HISS gives NbSn2Se5S [#8] (remark: doubtful: it includes the strain energy of another functional's geometry) a formation energy referenced to the C2/m phases of NbSn2S6 and NbSn2Se6 of -8.312 meV per atom. PET-OMAD-S (machine-learned potential) predicts that NbSn2Se2S4 [#12] (remark: doubtful: it includes the strain energy of another functional's geometry) has a formation energy referenced to the C2/m phases of NbSn2S6 and NbSn2Se6 of 7.707 meV per atom.